Calculated properties

Ti3Si4C7 (space group R3m) by HLE16 => average electron effective mass 0.98 m_0
GaKSe2 (space group I-42d) by vdW-DF3-opt1 => average electron effective mass 0.26 m_0
C2H4Bi4 (space group Cc) by HSE06+D3(BJ) => average electron effective mass 0.45 m_0
K2NiF4-type Ca2GeO4 (space group I4/mmm), +0.75% (001) biaxial strain by HSE => average electron effective mass 0.41 m_0
Si2H2Cl4 (space group P21/c), +1.5% uniaxial strain along [001] by r²SCAN+rVV10 (remark: doubtful) => average electron effective mass 1.82 m_0
GaBPAs (space group R3m) by GGA-PBEsol => average electron effective mass 0.31 m_0
C6H10S2 (space group P2_1/c), -0.75% (001) biaxial strain by HSE06+D3 => average electron effective mass 0.80 m_0
Pd2TiZrSi2 (space group R3m), +2.4% (11-20) biaxial strain by r²SCAN-L (remark: doubtful) => average electron effective mass 1.25 m_0
C3H5N9 (space group P-1), P = 1.5 GPa by r²SCAN+D3(BJ) => average electron effective mass 1.96 m_0
ScSeF (space group C2/m) by r²SCAN+D3(BJ) => average electron effective mass 0.99 m_0
GaO (space group P4_12_12) by r²SCAN => average electron effective mass 0.79 m_0
AuCsC2 (space group P4_2/mmc) by r²SCAN => average electron effective mass 0.36 m_0
HfWO5 (space group C2/m), Cm order with 86% unlike pairs by r²SCAN (remark: doubtful) => average electron effective mass 0.52 m_0
Rb3SiTe3 (space group C2/m) by r²SCAN => average electron effective mass 0.55 m_0
GaAgMg2Te3Se (space group Cm) by HSE => average electron effective mass 0.16 m_0
rosiaite-type PbSb2O6 by GGA-PBEsol => average electron effective mass 0.40 m_0
C12H6N2O2S2 (space group P2_1/c), P = 4 GPa by r²SCAN+D3(BJ) (remark: doubtful) => average electron effective mass 1.67 m_0
C5Cl8F4N2O (space group C2/c) by r²SCAN+rVV10 => average electron effective mass 2.09 m_0
Mo2WS6, two-dimensional crystal by GFN1-xTB (tight binding) => average electron effective mass 0.48 m_0
CuMgRbTe2 (space group I-4m2) by r²SCAN => average electron effective mass 0.20 m_0
FeRuP4 (space group P2/m), -1% (001) biaxial strain by r²SCAN => average electron effective mass 1.14 m_0
C6HCl2N3O6 (space group C2), P = 1.5 GPa by r²SCAN (remark: doubtful) => average electron effective mass 5.60 m_0
3R-CuLaO2, -0.8% (10-10) biaxial strain by r²SCAN => average electron effective mass 0.72 m_0
PbCsSb (space group P6_3mc) by r²SCAN => average electron effective mass 0.28 m_0
Cs2PdIClBr2 (space group Pm) by GGA-PBEsol (remark: doubtful) => average electron effective mass 0.89 m_0
Ti2Pb3O5F4 (space group I4/mmm) by GGA-PBEsol => average electron effective mass 0.61 m_0
CsMg3CdAs3 (space group Pmm2) by r²SCAN+D3(BJ) => average electron effective mass 0.35 m_0
C2P2O6Te2 (space group C2/c), P = 6 GPa by HLE17 => average electron effective mass 2.34 m_0
C7H5P (space group Pc) by HSE06+D3 => average electron effective mass 2.18 m_0
Bi3O4I (space group P4/mmm) by vdW-DF3-opt2 => average electron effective mass 0.21 m_0
Ba2GeS3 (space group C2/c) by r²SCAN => average electron effective mass 0.62 m_0
Pb3Zn5S6Te2 (space group P3m1), on the lattice of Cd3Zn5S6Te2 by HISS+SOC => average electron effective mass 0.64 m_0